When the reaction Rh(MeCp)(chd)* → Rh(MeCp)* + chd* on Rh(111) precovered with 7.6 O per nm² (1.57 nm² cell, chd: 1,3-cyclohexadiene) is calculated with RPBE//rev-vdW-DF2 (remark: the layer has a lower arrangement that the search missed; the search may have missed a lower arrangement of the layer; DFT didn't follow the whole path; it binds differently on the clean surface; the clean surface's value is doubtful), the transition-state energy relative to that on the clean surface, both referenced to the gas phase is -0.20 eV.
When the reaction MoCp2Cl2* + O* → Mo(cyclo[CCHCHCHCH])CpCl2* + OH* on Mo(110) precovered with 9.1 O per nm² (A = 1.75 nm²) is calculated with rev-vdW-DF2 (remark: this method missed its lab check on clean surfaces' barriers; the barrier may be far too high, as the path may not begin at the reactant's lowest pose; the clean surface's value is doubtful; the clean surface was searched harder than the layer; it binds differently on the clean surface; the clean surface's cell may differ in width), the transition-state energy relative to that on the clean surface, both referenced to the gas phase is 2.06 eV.